Within HSE06, TaZn₂ (Immm, No. 71) (constrained to the TaPd₂ lattice) is found to have an electronic DOS in a window of about ±0.2 eV centered on the Fermi energy of 0.732 states/eV per atom and a Fermi-surface average of vF of 3.770 10⁵ m/s.
NbRh (P4/mmm) (+1.2% shear strain between [100] and [001]) was studied in PBEsol, where its electronic DOS in a window of about ±0.2 eV centered on the Fermi energy equals 0.812 states/eV per atom, its Fermi-surface average of vF equals 6.117 10⁵ m/s, its energy relative to the unstrained structure equals 0.792 meV per atom and its shear stress equals 1.374 GPa.